Simulation summary

crystal & symmetry & case & method & remark & mean electron effective mass [m_e] \\
\hline
CdSiCl6 & R-3 & - & mBEEF & - & 0.56 \\
KCdGeO3F & P-6m2 & - & vdW-DF & - & 0.31 \\
Pb2CdSnSe4 & R3m & - & MS-B86bl & doubtful & 0.15 \\
Rb2LiAuH6 & I4/mmm & -1% uniaxial strain along [100] & GLLB-SC & doubtful & 1.27 \\